Computed values

r2SCAN gives Lu substituting for Y (3-fold site) in Y3InN2 (space group P63/mmc) (1 in 18) a DOS near EF (about ±0.4 eV) of 0.332 states/eV per atom.